Formula, Symmetry, System, Theory, Remark, Static dielectric constant
rhombohedral zinc tin trioxide (ZnSnO3), R32, "input structure: R3, No. 146", GGA-PBEsol, doubtful, 15